Task: estimate the HSE06 ΔSCF on r2SCAN+rVV10 geometries result for an O atom (bonded to C and Si, and to 2 Hf of the surface) of intact adsorbed Si(OEt)4 on clean monoclinic HfO2(001) surface (surface concentration Γ = 0.95 nm⁻²) (remark: not checked against measurements; the surface is metastable, as it has a lower form; partly dissociated, with a bond stretched by over 18%; at best metastable, as a reacted form is lower).
Answer: O 1s XPS chemical shift with respect to gaseous tetraethyl orthosilicate (O bonded to C and Si) 0.07 eV

Task: estimate the PBEsol ΔSCF on HSE06 geometries result for an O atom (bonded to 3 Al at 1.73 to 1.86 Å; 2.4 Å from the defect's centre; 2.7 Å into the amorphous Al2O3 from the interface) at an O vacancy (charge 0; 4.4 Å into the amorphous Al2O3 from the interface) in a stack of amorphous-Al2O3/β-Ga2O3(-201) stack (remark: atoms' shifts narrowly missed their lab check; one small model of the interface; the glass has partly ordered; includes this model's interface dipole).
Answer: O 1s CLS vs. the mean O 1s line in pristine β-Ga2O3 0.13 eV, initial-state part of the O 1s shift (relative to the mean line inside the β-Ga2O3 without the defect) -0.45 eV and final-state (screening) part of the O 1s shift (relative to the mean line inside the β-Ga2O3 without the defect) 0.58 eV